First-principles data

crystal, system, theory, remark, result
amorphous SiO2 with a surface OH concentration of 4.1 × 10¹⁴ cm⁻², "etch step (*O)SiF3 + HCl(g) → *OH + SiClF3(g) (HCl breaking the last Si-O back bond; once the site has reacted with 2 HF), one Si at the site coordinated before the step to F at 1.56, 1.57 and 1.57 Å and O at 1.60 Å, 1.45 nm² simulation cell", transition-state theory on r2SCAN+rVV10, "this method missed its lab check on barriers; one patch of a glass that a learned potential made; one site of one small amorphous model; the surface is metastable, as it has a lower form", "log10 of the rate of crossing the barrier in s⁻¹ (from the gas at 1 Torr, per free site, 25 °C) -14.1; log10 of the rate of crossing the barrier in s⁻¹ (from the gas at 1 Torr, per free site, 250 °C) -7.2; log10 of the rate of crossing the barrier in s⁻¹ (from the gas at 1 Torr, per free site, 600 °C) -3.4; log10 of the rate constant of crossing the barrier in s⁻¹ (from the adsorbed state, 25 °C) -10.6; log10 of the rate constant of crossing the barrier in s⁻¹ (from the adsorbed state, 250 °C) -1.1; log10 of the rate constant of crossing the barrier in s⁻¹ (from the adsorbed state, 600 °C) 3.9"
Si(111) terminated with one Cl per outermost Si atom, "etch step Cl2(g) → Cl (held as an anion, near the surface but with no covalent bond to it) + Cl (on its neighbour Si and a further Si), with the surface's Si-Si parted (the first reaction of Cl2 near the Si-Si back bond of (*Si)3SiCl), periodic surface cell, 1.15 nm² in area", transition-state theory on HSE06-D3(BJ)//r2SCAN+rVV10 with a ωB97M-V cluster correction, r2SCAN+rVV10 missed its lab check on barriers; another bond may react more easily, "log10 of the rate of crossing the barrier in s⁻¹ (from the gas at 1 Torr, per free site, 25 °C) -30.8; log10 of the rate of crossing the barrier in s⁻¹ (from the gas at 1 Torr, per free site, 250 °C) -16.5; log10 of the rate of crossing the barrier in s⁻¹ (from the gas at 1 Torr, per free site, 600 °C) -8.7; log10 of the rate constant of crossing the barrier in s⁻¹ (from the adsorbed state, 25 °C) -23.2"